Computed values

We ran HISS on the V_Ga–V_N pair in hexagonal GaN (overall spin moment 0 μB when the defect charge is 0, 1 μB when it is -1) (remark: a lower electronic state was found; such values missed their lab check) and found that its reorganization energy in charge state 0, from the optimized geometry of charge state -1 is 2.62 eV and its reorganization energy in charge state -1, from the optimized geometry of charge state 0 is 1.36 eV.